Computed values

- Au2Al (P21/m, monoclinic): r2SCAN meta-GGA (remark: without LO-TO splitting) highest zone-center phonon frequency 287 cm⁻¹
- NbIrNiZn (I-4m2, tetragonal): DFT (PBEsol) (remark: without LO-TO splitting) highest zone-center phonon frequency 251 cm⁻¹
- Rb2TeS2 (Cmc21, orthorhombic), biaxially strained by +3% in the (001) plane, cell otherwise fixed: DFT (PBEsol) (remark: without LO-TO splitting) highest zone-center phonon frequency 316 cm⁻¹
- Ga2Al3P3Sb2 (R3m, rhombohedral): r2SCAN meta-GGA (remark: without LO-TO splitting) highest zone-center phonon frequency 440 cm⁻¹
- FeV2S6 (C2/m, monoclinic): rVV10 (remark: without LO-TO splitting) highest zone-center phonon frequency 450 cm⁻¹
- Mg4SSe2Te (P-4m2, tetragonal), +1.6% axial strain in the [110] direction: DFT (PBEsol) (remark: without LO-TO splitting) highest zone-center phonon frequency 329 cm⁻¹
- kotulskite (palladium monotelluride), -0.75% axial strain in the [0001] direction: DFT (PBEsol) (remark: without LO-TO splitting) highest zone-center phonon frequency 194 cm⁻¹
- WMoRuPt (Pmmm, orthorhombic): PET-OMAD-S (machine-learned potential) (remark: without LO-TO splitting) highest zone-center phonon frequency 207 cm⁻¹
- half-Heusler NbIrGe: PET-MAD-S 1.6 (machine-learned potential) (remark: without LO-TO splitting) highest zone-center phonon frequency 208 cm⁻¹
- PbSnSSe (R-3m, rhombohedral): r2SCAN meta-GGA (remark: without LO-TO splitting) highest zone-center phonon frequency 226 cm⁻¹
- ordered Zr0.75Ti0.25Se2 (R-3m, rhombohedral): rVV10 (remark: without LO-TO splitting) highest zone-center phonon frequency 252 cm⁻¹
- NiCu4 (I4/m, tetragonal): r2SCAN meta-GGA (remark: without LO-TO splitting) highest zone-center phonon frequency 246 cm⁻¹
- Ca2Co3Au (R-3m, rhombohedral), -2% equibiaxial strain in (10-10): DFT (PBEsol) (remark: without LO-TO splitting) highest zone-center phonon frequency 253 cm⁻¹
- InSn (P4/mmm, tetragonal), -2% axial strain in the [100] direction: SevenNet-0 (machine-learned potential) (remark: without LO-TO splitting) highest zone-center phonon frequency 47 cm⁻¹
- ordered Cd0.4Hg0.6Te (R3m, rhombohedral), -2% equibiaxial strain in (0001): SevenNet-l3i5 (machine-learned potential) (remark: without LO-TO splitting) highest zone-center phonon frequency 141 cm⁻¹
- NaIn3P2Te2 (P-4m2, tetragonal): r2SCAN meta-GGA (remark: without LO-TO splitting) highest zone-center phonon frequency 309 cm⁻¹